[r2SCAN+D4] wurtzite aluminum nitride in P6₃mc, No. 186, neutral point defect v_N, N-rich case, periodic cell with 48 atoms (remark: doubtful: it includes the strain energy of another functional's geometry): defect formation energy = 6.80 eV